First-principles data

[dielectric-dependent PBE0] P0.8In0.2O2.3/GaN interface (remark: a learned potential made the glass): calculated insulator gap = 7.97 eV